Calculated properties

We ran HSE06 on a Si vacancy near the SiO2/relaxed Si0.25Ge0.75(001) interface (1.0 Å into the Si0.25Ge0.75 from interface 1, at a site bonded to 1 Ge + 1 O + 2 Si) (remark: one site in one model; one charge is only metastable; includes a wider rearrangement of the stack; its rebonding leaves an atom further out short of a bond; this method missed its lab check) and found that its transition level above valence band of Si0.25Ge0.75 (+2/+1) is -0.76 eV, its transition level below conduction band of Si0.25Ge0.75 (+2/+1) is 1.59 eV, its transition level above valence band of amorphous SiO2 (+2/+1) is 3.60 eV and its transition level below conduction band of amorphous SiO2 (+2/+1) is 3.87 eV.